Simulation summary

1. oxygen vacancy in amorphous mixed In–W oxide, metal ratio In:W = 5:1, EF − E_CBM = 0, Δμ = 0 with respect to ½O₂: DD-PBE0 (remark: a learned potential made the glass; not checked against measurements; single trapped electrons weren't searched, and may be lower in hybrids) formation energy standard deviation among defect sites, charge +2 0.61 eV
2. HfZrO4 (space group Pc), Sc on Hf's site next to a vacancy of O, polar orthorhombic phase, Hf and Zr in alternate (001) planes, charge +1, on the O site with 2 Hf at 2.04 to 2.13 Å and 1 Zr at 2.17 Å, atom: Hf with 6 O at 2.00 to 2.23 Å, 2.4 Å from the defect: HSE06 ΔSCF on r2SCAN geometries (remark: such values missed their lab check, which had only other elements; the frozen core may make Hf's shifts 10 to 20% too large) ΔEB(Hf 4f) relative to the perfect crystal 0.14 eV
3. initially bare Ru(10-10), after adsorbing 13.1 S per nm², reaction H2S(g) → S(surface) + H2(g), 0.92 nm² cell: RPBE//r2SCAN+rVV10 (remark: r2SCAN+rVV10 missed its lab check; a rebuilt layer, which a real surface needn't reach; r2SCAN+rVV10's magnetism here may be an artefact) ΔEr averaged over coverage from 0 to this value -1.06 eV
4. reaction Ni(CH₂CHCH₂)₂* → Ni(CH₂CHCH₂)(CH₂CHCH)* + H* on Ni-terminated δ-Ni₂Si(100) (b < a < c) with 22.9 Ni per nm² preadsorbed, surface cell area 1.05 nm²: harmonic transition-state theory on rev-vdW-DF2 (remark: this method missed its lab check on clean surfaces' barriers; the program warned about an electronic state; may be too fast, as any rise to the separated fragments isn't counted) reactive sticking coefficient at 300 °C (log10) 0.0